compound  symmetry  case  theory  result  observed
C4CsTl  Immm  -  r2SCAN+rVV10  enthalpy of formation -0.05 eV atom⁻¹  -
BaHg2Li3  P6/mmm  wavelength: 555, thickness: 10  GGA-PBEsol  reflectivity difference ΔR between polarisations at λ = 555 nm 19 points  -
LiSe2Zr  P-3m1  -  r2SCAN+rVV10, from the optical spectrum  ω_p,intra 4.08 eV  -
BiInSSe2  R3m  -  HSE06 hybrid DFT  calculated minimum vertical gap between the valence and conduction bands 1.32 eV  -
sodium auride (NaAu)  P63/mmc  -  r2SCAN meta-GGA  mass per unit volume 7.19 g/cm3; electronic DOS g(E_F) 0.219 per eV per atom  -
Al2O7Pb4  P-3m1  -  r2SCAN meta-GGA  highest hole effective mass in any crystal direction 4.09 m0; splitting between the top two valence bands at the VBM 0.37 eV; minimum CB to CB+1 separation ΔE_min around the CBM 1.50 eV; closest approach in energy of the top valence band to the next lower band around the VBM 0.28 eV; energy separation between the CBM and the opposite-spin conduction band edge 0.00 eV; magnitude of the exchange splitting of the valence band edge 0.00 eV  -
HfZrO2Se2  P21  -  r2SCAN with independent particles and HSE06's gap, at long wavelengths  Δn(ω→0) in the IPA 0.017; n(0) (IPA) 2.71  -
lithium hexachloroniobate (LiNbCl6)  R-3  -  r2SCAN+D4  mass per unit volume 2.77 g/cm3; formation energy with respect to competing phases 23 meV per atom  -
K2S  Fm-3m  -  HSE06 hybrid DFT  calculated energy gap 3.30 eV  -
mercury(II) oxide (HgO)  C2/c  -  r2SCAN+rVV10  calculated energy gap 1.53 eV  HgO (Pnma): band gap = 2.15 eV (300 K)
Be3Rh  Pm-3n  -  r2SCAN meta-GGA  atomic volume 9.7 Å3/atom  -
LiNbO6W  P3  -  r2SCAN meta-GGA  enthalpy of formation -2.55 eV atom⁻¹  -
Na3As7  R3m  -  r2SCAN+rVV10  magnetic moment per atom 0.00 μB per atom  -
Cu3LaS2Sb  Ama2  -  r2SCAN meta-GGA  mass per unit volume 6.04 g/cm3; formation energy with respect to competing phases 235 meV per atom; cohesive energy 4.17 eV atom⁻¹; electronic DOS g(E_F) 0.13 per eV per atom  -
HMgPd  P213  -  r2SCAN meta-GGA  lowest intraband plasma frequency over all polarization directions 2.81 eV; largest principal value of the plasma frequency tensor 2.81 eV; v_F (rms) 5.75 10⁵ m/s; electron mean free path–resistivity product λρ_0 40.0 10⁻¹⁶ Ω m²; resistivity × electron MFP, best axis 40.0 10⁻¹⁶ Ω m²; resistivity scaling figure of merit ρ_0 × λ (worst axis) 40.0 10⁻¹⁶ Ω m²  -
BaGeKP2  Fmmm  -  mBJ  calculated minimum direct gap minus fundamental gap with the modified Becke–Johnson potential 0.03 eV  -